DFT results

monoclinic MgO4Zn3 (space group Cm, #8), point defect Mg_{Zn}, Wyck. 2a, frac. coords. 0.25 0 0.91 by DD-RSH-CAM => transition level above valence band (+2/0) 0.22 eV, transition level below conduction band (+2/0) 4.52 eV
4H-carborundum, F_{i}-Ge_{Si} complex by HSE (remark: shallow levels aren't counted) => highest stable charge 1 e, lowest stable charge -1 e
h-BN (space group P63/mmc), interstitial Zn by r2SCAN+rVV10 with HSE06 band edges => unpaired electrons (charge +2) 0.00, unpaired electrons (charge +1) 1, unpaired electrons (charge 0) 0.00, unpaired electrons (charge -1) 1
CdSn0.65Ge0.35As2 (space group I-42d, #122), substitutionally disordered alloy by r2SCAN+rVV10 => mean nearest neighbour distances (Sn–As) 2.61 Å, mean nearest neighbour distances (Ge–As) 2.45 Å